With r2SCAN, we obtain for a He interstitial in CN₄Zr₅ [R3̄m, No. 166] a binding energy of an extra helium atom to the host lattice of -3.85 eV, a ΔV on adding one He atom of 5.2 Å3 and a M_tot(host cell + one He atom) − M_tot(host cell) of 0.00 Bohr magnetons.
With r2SCAN, we obtain for a He interstitial in rock-salt scandium monosulfide a binding energy of an extra helium atom to the host lattice of -2.46 eV, a ΔV on adding one He atom of 8.4 Å3 and a M_tot(host cell + one He atom) − M_tot(host cell) of 0.00 Bohr magnetons.
Calculations on a He interstitial in RuSi₂ [Cmce, No. 64] with r2SCAN (remark: in a cell of 24 atoms) yield a binding energy of an extra helium atom to the host lattice of -2.08 eV and a ΔV on adding one He atom of 3.9 Å3.
With r2SCAN, we obtain for interstitial He in MnIr8 [I4/mmm] a binding energy of an extra helium atom to the host lattice of -5.42 eV, a ΔV on adding one He atom of 7.0 Å3 and a M_tot(host cell + one He atom) − M_tot(host cell) of 0.28 Bohr magnetons.